Calculations on the reaction SiHCl3* → SiCl3* + H* on Si-terminated tetragonal MoSi2(112) precovered with 16.9 Si per nm² (1.24 nm² cell) with rev-vdW-DF2 (remark: the layer has a lower arrangement that the search missed; the surface itself rearranges; counts from the reactant's rearranged layer) yield a Si–H distance in the transition state, breaking bond of 1.58 angstrom, a rigid-slab imaginary frequency at the first-order saddle point, given as a positive number of 377 1/cm, a net charge on the adsorbate at the saddle point (Bader partitioning) of -0.24 e and a zero-point energy contribution to the forward activation barrier of -0.08 eV.